First-principles data

## amorphous SiO2 with 4.1 OH per nm², band of the Si-O stretch of OH bonded to Si (mixed with the bend of OH bonded to Si; motion of the slab's own bonds; the higher in wavenumber of 2 such; one mode per cell) at the reacting site before the step O-H* + O-SiH3* → (O)2SiH2* + H2 (earlier: SiH3(NiPr2) binds at O-H and loses NiPr2 as HNiPr2), 1.5 nm² cell
r2SCAN+rVV10 results
remark: one small patch, and a learned potential made the glass
average length of the stretching bonds: 1.597 Å
longitudinal Cartesian force constant between the bonded atoms: 31.9 eV/Å²
participation of the named motion in the band: 50 %